compound & system & theory & remark & result \\
\hline
reaction C$_{2}$H$_{2}$* + O* → CHC* + OH* on the Ru(10$\bar{1}$5) surface & - & optB88-vdW//rev-vdW-DF2 & not checked against measurements & reaction energy (each species adsorbed separately) -0.17 eV \\
bare Ir(111) & reaction BuSH → SBu* + H* (by S-H scission; BuSH = butanethiol), 1.02 nm² cell, gas at 10 Pa & transition-state theory on rev-vdW-DF2//r2SCAN+rVV10 & this method missed its lab check on sticking probabilities & Arrhenius activation energy of the reaction from the adsorbed state (250 °C) 0.12 eV; log10 of the rate constant of the reaction from the adsorbed state in s⁻¹ (250 °C) 11.8; log10 of the reverse rate constant in s⁻¹ (250 °C) 4.2; log10 of the reaction probability per collision (250 °C) 0.0 \\